DFT results

Formula	Space group	Functional	E_surf [J m-2]
Ti3O (11-26) surface	P312	DFT-r2SCAN	2.2
Ta2AlC MAX phase (10-10) surface	P63/mmc	DFT-r2SCAN	2.2